First-principles data

We ran MACE-MPA-0 (machine-learned potential) on Rb4AuHCl2 (P2/m) and found that its G_VRH is 8.47 GPa, its Young's modulus (Voigt–Reuss–Hill average) is 21.69 GPa, its ν_H is 0.280, its longitudinal wave speed c_L in a polycrystal is 2.842 km/s, its polycrystalline transverse sound velocity is 1.570 km/s and its θ_D from the mean sound velocity is 156.4 K.
We ran PBEsol on AgHg2GaSe4 (I-42m) and found that its G_VRH is 16.28 GPa, its Young's modulus (Voigt–Reuss–Hill average) is 44.49 GPa, its elastic stiffness coefficient c11 is 69.32 GPa, its elastic stiffness coefficient c12 is 49.70 GPa, its elastic stiffness coefficient c13 is 49.11 GPa and its elastic stiffness coefficient c33 is 65.84 GPa.
When KAuCl2 (P63/mmc) is calculated with PBEsol, the G_VRH is 1.45 GPa, the Young's modulus (Voigt–Reuss–Hill average) is 4.15 GPa, the elastic stiffness coefficient c11 is 11.55 GPa, the elastic stiffness coefficient c12 is 7.51 GPa and the elastic stiffness coefficient c13 is 10.70 GPa.
When TiNbVN3 (Cm) is calculated with PET-OMAD-S (machine-learned potential), the G_VRH is 201.7 GPa, the Young's modulus (Voigt–Reuss–Hill average) is 489.5 GPa, the ν_H is 0.214, the longitudinal wave speed c_L in a polycrystal is 9.028 km/s, the polycrystalline transverse sound velocity is 5.447 km/s and the θ_D from the mean sound velocity is 846.1 K.
We ran Stillinger-Weber (force field) on CdHgZn2Se4 (P3m1) and found that its G_VRH is 26.55 GPa, its Young's modulus (Voigt–Reuss–Hill average) is 69.38 GPa, its elastic stiffness coefficient c11 is 106.3 GPa, its elastic stiffness coefficient c12 is 45.22 GPa, its elastic stiffness coefficient c13 is 36.84 GPa and its elastic stiffness coefficient c33 is 90.77 GPa.
We ran PET-OMAD-S (machine-learned potential) on InGaS2 (Pmn21) and found that its G_VRH is 22.28 GPa, its Young's modulus (Voigt–Reuss–Hill average) is 54.06 GPa, its frequency of the highest optical mode at Γ in the computed cell is 355.2 1/cm, its ΔE_mix vs. Pnnm InS and Pnnm GaS is 9.929 meV/atom, its ν_H is 0.213 and its longitudinal wave speed c_L in a polycrystal is 3.566 km/s.
We ran MACE-MPA-0 (machine-learned potential) on KLaSi2O6 (Fm-3m) and found that its G_VRH is 144.2 GPa, its Young's modulus (Voigt–Reuss–Hill average) is 353.9 GPa, its ν_H is 0.227, its longitudinal wave speed c_L in a polycrystal is 8.644 km/s, its polycrystalline transverse sound velocity is 5.138 km/s and its θ_D from the mean sound velocity is 785.3 K.
When La3LuS4TeSe (P1) is calculated with PET-OMAD-S (machine-learned potential), the G_VRH is 12.95 GPa, the Young's modulus (Voigt–Reuss–Hill average) is 35.18 GPa, the frequency of the highest optical mode at Γ in the computed cell is 277.5 1/cm, the ΔE_mix vs. C2/m Lu4S4TeSe and C2/m La4S4TeSe is 7.419 meV/atom, the ν_H is 0.358 and the longitudinal wave speed c_L in a polycrystal is 3.488 km/s.
We ran PET-OMat-S (machine-learned potential) on Sr2NiO3 (Immm) and found that its G_VRH is 59.44 GPa, its Young's modulus (Voigt–Reuss–Hill average) is 146.3 GPa, its ν_H is 0.231, its longitudinal wave speed c_L in a polycrystal is 5.644 km/s, its polycrystalline transverse sound velocity is 3.341 km/s and its θ_D from the mean sound velocity is 450.2 K.
When MgGePAs (I212121) is calculated with PET-MAD-S 1.6 (machine-learned potential), the G_VRH is 30.00 GPa, the Young's modulus (Voigt–Reuss–Hill average) is 77.30 GPa, the ν_H is 0.289, the longitudinal wave speed c_L in a polycrystal is 5.301 km/s, the polycrystalline transverse sound velocity is 2.890 km/s and the θ_D from the mean sound velocity is 335.3 K.
We ran MACE-MPA-0 (machine-learned potential) on LuCo2BGe (I4mm) and found that its G_VRH is 65.83 GPa, its Young's modulus (Voigt–Reuss–Hill average) is 166.7 GPa, its elastic stiffness coefficient c11 is 213.1 GPa, its elastic stiffness coefficient c12 is 75.75 GPa, its elastic stiffness coefficient c13 is 90.78 GPa and its elastic stiffness coefficient c33 is 142.7 GPa.
We ran PET-OMat-S (machine-learned potential) on TiMoRu3Ni3 (P4mm) and found that its G_VRH is 105.6 GPa, its Young's modulus (Voigt–Reuss–Hill average) is 274.2 GPa, its elastic stiffness coefficient c11 is 320.4 GPa, its elastic stiffness coefficient c12 is 171.5 GPa, its elastic stiffness coefficient c13 is 185.3 GPa and its elastic stiffness coefficient c33 is 313.5 GPa.
When Fe6InSi (P4/mmm) is calculated with PET-OMat-S (machine-learned potential), the G_VRH is 49.41 GPa, the Young's modulus (Voigt–Reuss–Hill average) is 131.7 GPa, the elastic stiffness coefficient c11 is 234.9 GPa, the elastic stiffness coefficient c12 is 42.63 GPa, the elastic stiffness coefficient c13 is 125.6 GPa and the elastic stiffness coefficient c33 is 134.0 GPa.
We ran PBEsol on Ti2N2O (I4/mmm) and found that its G_VRH is 43.11 GPa, its Young's modulus (Voigt–Reuss–Hill average) is 119.8 GPa, its elastic stiffness coefficient c11 is 219.6 GPa, its elastic stiffness coefficient c12 is 187.1 GPa and its elastic stiffness coefficient c13 is 137.2 GPa.
When Mg2CdZn2O5 (R-3m) is calculated with PET-MAD-S 1.6 (machine-learned potential), the G_VRH is 79.71 GPa, the Young's modulus (Voigt–Reuss–Hill average) is 205.8 GPa, the elastic stiffness coefficient c11 is 279.8 GPa, the elastic stiffness coefficient c12 is 110.1 GPa, the elastic stiffness coefficient c13 is 98.21 GPa and the elastic stiffness coefficient c33 is 303.0 GPa.
When BaInPdCd (R3m) is calculated with MACE-MPA-0 (machine-learned potential), the G_VRH is 16.12 GPa, the Young's modulus (Voigt–Reuss–Hill average) is 41.57 GPa, the elastic stiffness coefficient c11 is 72.77 GPa, the elastic stiffness coefficient c12 is 39.89 GPa, the elastic stiffness coefficient c13 is 17.20 GPa and the elastic stiffness coefficient c33 is 34.39 GPa.
When WPd2Ag (P4/mmm) is calculated with EAM (force field), the G_VRH is 33.00 GPa, the Young's modulus (Voigt–Reuss–Hill average) is 91.14 GPa, the elastic stiffness coefficient c11 is 204.5 GPa, the elastic stiffness coefficient c12 is 74.36 GPa, the elastic stiffness coefficient c13 is 109.4 GPa and the elastic stiffness coefficient c33 is 153.2 GPa.
We ran PET-OMAD-S (machine-learned potential) on Lu5InWO12 (P1) and found that its G_VRH is 49.89 GPa, its Young's modulus (Voigt–Reuss–Hill average) is 131.5 GPa, its ν_H is 0.318, its longitudinal wave speed c_L in a polycrystal is 4.479 km/s, its polycrystalline transverse sound velocity is 2.314 km/s and its θ_D from the mean sound velocity is 329.6 K.
When Li2Mg2SbBi (P4mm) is calculated with PET-OMat-S (machine-learned potential), the G_VRH is 10.93 GPa, the Young's modulus (Voigt–Reuss–Hill average) is 28.51 GPa, the elastic stiffness coefficient c11 is 57.51 GPa, the elastic stiffness coefficient c12 is 2.02 GPa, the elastic stiffness coefficient c13 is 12.60 GPa and the elastic stiffness coefficient c33 is 49.69 GPa.
We ran EAM (force field) on Ta3Mo4 (R-3m) and found that its G_VRH is 94.74 GPa, its Young's modulus (Voigt–Reuss–Hill average) is 249.7 GPa, its elastic stiffness coefficient c11 is 361.9 GPa, its elastic stiffness coefficient c12 is 168.7 GPa, its elastic stiffness coefficient c13 is 158.5 GPa and its elastic stiffness coefficient c33 is 357.8 GPa.
We ran MACE-MPA-0 (machine-learned potential) on MgHg4STe4 (I-4m2) and found that its G_VRH is 14.04 GPa, its Young's modulus (Voigt–Reuss–Hill average) is 37.43 GPa, its elastic stiffness coefficient c11 is 63.10 GPa, its elastic stiffness coefficient c12 is 18.55 GPa, its elastic stiffness coefficient c13 is 31.25 GPa and its elastic stiffness coefficient c33 is 46.95 GPa.
We ran EAM (force field) on MgTiPtCu (F-43m) and found that its G_VRH is 27.31 GPa, its Young's modulus (Voigt–Reuss–Hill average) is 76.36 GPa, its elastic stiffness coefficient c11 is 134.6 GPa, its elastic stiffness coefficient c12 is 120.2 GPa, its elastic stiffness coefficient c44 is 60.73 GPa and its ν_H is 0.398.
We ran PET-MAD-S 1.6 (machine-learned potential) on Be2Zn3S4Se (I-4m2) and found that its G_VRH is 43.81 GPa, its Young's modulus (Voigt–Reuss–Hill average) is 111.1 GPa, its elastic stiffness coefficient c11 is 145.8 GPa, its elastic stiffness coefficient c12 is 29.67 GPa, its elastic stiffness coefficient c13 is 61.32 GPa and its elastic stiffness coefficient c33 is 120.4 GPa.
We ran PBEsol on BaCaOS (P63mc) and found that its G_VRH is 18.91 GPa, its Young's modulus (Voigt–Reuss–Hill average) is 50.66 GPa, its elastic stiffness coefficient c11 is 77.27 GPa, its elastic stiffness coefficient c12 is 41.14 GPa and its elastic stiffness coefficient c13 is 43.26 GPa.
We ran PBEsol on Cd2Hg2SeS3 (C2) and found that its G_VRH is 16.06 GPa, its Young's modulus (Voigt–Reuss–Hill average) is 44.14 GPa, its frequency of the highest optical mode at Γ in the computed cell is 278.4 1/cm, its ΔE_mix vs. I-42d CdHgSe2 and I-42d CdHgS2 is 2.901 meV/atom, its ν_H is 0.374 and its longitudinal wave speed c_L in a polycrystal is 3.520 km/s.
When Pd5AuAg2 (P2/m) is calculated with EAM (force field), the G_VRH is 39.66 GPa, the Young's modulus (Voigt–Reuss–Hill average) is 109.8 GPa, the ν_H is 0.384, the longitudinal wave speed c_L in a polycrystal is 4.086 km/s, the polycrystalline transverse sound velocity is 1.771 km/s and the θ_D from the mean sound velocity is 238.8 K.
We ran MACE-MPA-0 (machine-learned potential) on Ba2SrInN (P4/mmm) and found that its G_VRH is 15.64 GPa, its Young's modulus (Voigt–Reuss–Hill average) is 40.09 GPa, its elastic stiffness coefficient c11 is 52.09 GPa, its elastic stiffness coefficient c12 is 20.06 GPa, its elastic stiffness coefficient c13 is 21.90 GPa and its elastic stiffness coefficient c33 is 44.22 GPa.
We ran PET-MAD-S 1.6 (machine-learned potential) on Mg3CuAl3Ge2 (P-62m) and found that its G_VRH is 34.64 GPa, its Young's modulus (Voigt–Reuss–Hill average) is 88.93 GPa, its elastic stiffness coefficient c11 is 113.3 GPa, its elastic stiffness coefficient c12 is 50.37 GPa, its elastic stiffness coefficient c13 is 39.72 GPa and its elastic stiffness coefficient c33 is 130.0 GPa.
When Ca2IrO3 (Immm) is calculated with SevenNet-0 (machine-learned potential), the G_VRH is 41.70 GPa, the Young's modulus (Voigt–Reuss–Hill average) is 111.5 GPa, the ν_H is 0.337, the longitudinal wave speed c_L in a polycrystal is 5.117 km/s, the polycrystalline transverse sound velocity is 2.535 km/s and the θ_D from the mean sound velocity is 354.3 K.
We ran PBEsol on BaSr2As2 (P-3m1) and found that its G_VRH is 14.95 GPa, its Young's modulus (Voigt–Reuss–Hill average) is 38.64 GPa, its elastic stiffness coefficient c11 is 59.74 GPa, its elastic stiffness coefficient c12 is 28.95 GPa, its elastic stiffness coefficient c13 is 26.65 GPa and its elastic stiffness coefficient c33 is 27.49 GPa.
We ran PET-OMAD-S (machine-learned potential) on In2AlP2As (P-3m1) and found that its G_VRH is 37.48 GPa, its Young's modulus (Voigt–Reuss–Hill average) is 97.25 GPa, its elastic stiffness coefficient c11 is 130.9 GPa, its elastic stiffness coefficient c12 is 51.82 GPa, its elastic stiffness coefficient c13 is 57.28 GPa and its elastic stiffness coefficient c33 is 125.6 GPa.
When Pd2Te2SeS (Pm) is calculated with PET-OMat-S (machine-learned potential), the G_VRH is 19.76 GPa, the Young's modulus (Voigt–Reuss–Hill average) is 52.70 GPa, the ν_H is 0.334, the longitudinal wave speed c_L in a polycrystal is 3.296 km/s, the polycrystalline transverse sound velocity is 1.646 km/s and the θ_D from the mean sound velocity is 196.3 K.